First-principles data

Compound & Symmetry & Case & Functional & Ionization potential [eV] \\
\hline
MgB2C2 & Ibam & (001) surface & r2SCAN & 2.30 \\